First-principles data

crystal; case; functional; remark; result
benzotriazole adsorbed on bare θ-TaN(0001), ending in Ta; 1.12 intact molecules per nm²; vdW-DF2; the surface is metastable, as it has a lower form; minimum N-Ta distance between adsorbate N and surface Ta 2.12 Å
HNMe2 adsorbed on bare Ta(110); 0.81 intact molecules per nm²; r2SCAN+rVV10; -; "minimum N-Ta distance between adsorbate N and surface Ta 2.31 Å; largest change in C-N bond length on adsorption 0.028 Å; largest change in C-H bond length on adsorption -0.013 Å; largest change in N-H bond length on adsorption 0.010 Å"
NH₃ adsorbed on the clean TaC(100) surface; 0.78 intact molecules per nm²; r2SCAN+rVV10; -; "minimum N-Ta distance between adsorbate N and surface Ta 2.33 Å; largest change in N-H bond length on adsorption 0.002 Å"
NH₃ adspecies on the Si termination of TaSi₂(101̄2); -; rev-vdW-DF2; -; "nearest surface Ta distance from adsorbate N 2.37 Å; max. N-H bond length (adsorbate) 1.03 Å"